Q: What does r²SCAN+rVV10 with HSE06 band edges give for a bilayer with MoTeSe on top of ZrS2?
A: The electron barrier from the lower sheet into the upper is 0.748 eV.

Task: estimate the a dielectric-dependent hybrid + spin-orbit coupling result for the β-Ga2O3/β-Al0.25In0.5Ga1.25O3 heterojunction (substrate: β-Al0.25In0.25Ga1.5O3(010)) (remark: this method failed a lab check: barrier for holes).
Answer: hole barrier from the first layer into the second -0.110 eV

Q: What does DFT-r2SCAN give for RuB2/InGaP2(110)?
A: The interface energy is 0.72 J/m².

Task: estimate the r²SCAN with hybrid band edges result for Y2O3 in contact with GaSb (remark: a learned potential made the glass; this method failed its lab check).
Answer: electron barrier 1.888 eV and hole barrier 3.059 eV